zinc(II) selenide, Gd_Zn center / r2SCAN meta-GGA / Bader charge of the Gd atom in charge state +1: 1.83 e
tetragonal perovskite BTO, Gd_Ti center / r2SCAN meta-GGA (remark: the perfect host is probably unstable at 0 K) / Bader charge of the Gd atom in charge state +1: 2.13 e / Bader charge of the Gd atom in charge state -1: 2.12 e